* C26H20B2F8N8Pd (P-1): r2SCAN+rVV10 E(VB) − E(VB−1) 0.13 eV
* Bi6ZnO15P2 (C2): r2SCAN meta-GGA E(VB) − E(VB−1) 0.00 eV
* Cd2PCl2 (P2_1/c): r2SCAN meta-GGA E(VB) − E(VB−1) 0.61 eV
* AgK2SbS4 (Pnn2): r2SCAN+rVV10 E(VB) − E(VB−1) 0.45 eV
* DyCsTe4 (P4/nbm): r2SCAN+rVV10 E(VB) − E(VB−1) 0.77 eV
* RhBr2Cl (Fddd): r2SCAN+rVV10 E(VB) − E(VB−1) 0.00 eV
* Ba2PoI2 (P-3m1): r2SCAN+rVV10 E(VB) − E(VB−1) 0.00 eV
* Li2GeSeS2 (Cmc2_1): r2SCAN meta-GGA E(VB) − E(VB−1) 0.11 eV
* SrGeF (R-3m): r2SCAN meta-GGA E(VB) − E(VB−1) 0.45 eV
* PdNa2TeO6 (P-31c): r2SCAN meta-GGA E(VB) − E(VB−1) 0.00 eV
* MgSiB2O6 (R-3): r2SCAN meta-GGA E(VB) − E(VB−1) 0.00 eV
* CdMgSe2 (P-4m2): r2SCAN+rVV10 E(VB) − E(VB−1) 0.00 eV